Computed values

According to the study of a defect (r2SCAN+rVV10, against HSE06's band edges), a Gaᵢ center in ordered InAs₀.₇₅P₀.₂₅ [Pmm2, no. 25] has a defect formation energy E_f (E_F at midgap, most favorable chemical potentials) of 1.94 eV and an energy to form the interstitial from its elemental reservoir at a mid-gap Fermi level of 1.62 eV.
At the the study of a defect (r2SCAN+rVV10, against HSE06's band edges) level, a Liᵢ center in alpha-gallium telluride shows a defect formation energy E_f (E_F at midgap, most favorable chemical potentials) of 0.77 eV and an energy to form the interstitial from its elemental reservoir at a mid-gap Fermi level of -0.58 eV.
At the the study of a defect (r2SCAN, against HSE06's band edges) level, a Sb(S) center in ordered Mg₀.₇₅Cd₀.₂₅S [P-43m, no. 215] shows a defect formation energy E_f (E_F at midgap, most favorable chemical potentials) of 2.58 eV.
According to the study of a defect (r2SCAN, against HSE06's band edges), a V(S) center in orthorhombic copper zinc germanium sulfide has a defect formation energy E_f (E_F at midgap, most favorable chemical potentials) of 1.71 eV.
At the the study of a defect (r2SCAN, against HSE06's band edges, with one trapped carrier's self-interaction removed) level, a Ca(Y) center in YAl₇N₈ [Cm, no. 8] shows a defect formation energy E_f (E_F at midgap, most favorable chemical potentials) of 0.39 eV.
According to the study of a defect (r2SCAN, against HSE06's band edges), a Clᵢ center in magnesium heptaboride [Imma, no. 74] has a defect formation energy E_f (E_F at midgap, most favorable chemical potentials) of 5.16 eV and an energy to form the interstitial from its elemental reservoir at a mid-gap Fermi level of 2.51 eV.
According to the study of a defect (r2SCAN, against HSE06's band edges, with one trapped carrier's self-interaction removed), a Naᵢ center in calcium pyrotantalate [Fd-3m, no. 227] has a defect formation energy E_f (E_F at midgap, most favorable chemical potentials) of 1.03 eV and an energy to form the interstitial from its elemental reservoir at a mid-gap Fermi level of 0.16 eV.
At the the study of a defect (r2SCAN, against HSE06's band edges) level, a Zr(In) center in Ca₃In₂O₆ [Pmc2₁, no. 26] shows a defect formation energy E_f (E_F at midgap, most favorable chemical potentials) of -0.76 eV.
At the the study of a defect (r2SCAN, against HSE06's band edges) level, interstitial Se in ZnBeSi2N4 [I-4] shows a defect formation energy E_f (E_F at midgap, most favorable chemical potentials) of 9.89 eV and an energy to form the interstitial from its elemental reservoir at a mid-gap Fermi level of 8.38 eV.
At the the study of a defect (r2SCAN, against HSE06's band edges) level, a Pb(S) center in hexagonal β-copper(I) thiocyanate shows a defect formation energy E_f (E_F at midgap, most favorable chemical potentials) of 3.28 eV.
At the the study of a defect (r2SCAN, against HSE06's band edges) level, a Clᵢ center in Cu₂CdSnSe₂S₂ [C2, no. 5] shows a defect formation energy E_f (E_F at midgap, most favorable chemical potentials) of 2.68 eV and an energy to form the interstitial from its elemental reservoir at a mid-gap Fermi level of 1.20 eV.
According to the study of a defect (r2SCAN+rVV10, against HSE06's band edges), interstitial Cu in Hg2ZnSe3 [Cc] has a defect formation energy E_f (E_F at midgap, most favorable chemical potentials) of 0.30 eV and an energy to form the interstitial from its elemental reservoir at a mid-gap Fermi level of 0.30 eV.
According to the study of a defect (r2SCAN, against HSE06's band edges, with one trapped carrier's self-interaction removed), Cu on Al's site in InAl3As4 [P-43m] has a defect formation energy E_f (E_F at midgap, most favorable chemical potentials) of 0.86 eV.
At the the study of a defect (r2SCAN, against HSE06's band edges) level, a Naᵢ center in rock-salt calcium oxide [Fm-3m, no. 225] shows a defect formation energy E_f (E_F at midgap, most favorable chemical potentials) of 3.01 eV and an energy to form the interstitial from its elemental reservoir at a mid-gap Fermi level of 3.01 eV.
At the the study of a defect (r2SCAN, against HSE06's band edges) level, a Clᵢ center in BaAl₄O₇ [Pnma, no. 62] shows a defect formation energy E_f (E_F at midgap, most favorable chemical potentials) of 2.87 eV and an energy to form the interstitial from its elemental reservoir at a mid-gap Fermi level of 1.25 eV.
According to the study of a defect (r2SCAN, against HSE06's band edges), a Cuᵢ center in ordered In₀.₅GaAl₀.₅O₃ [C2/c, no. 15] has a defect formation energy E_f (E_F at midgap, most favorable chemical potentials) of 1.55 eV and an energy to form the interstitial from its elemental reservoir at a mid-gap Fermi level of 1.55 eV.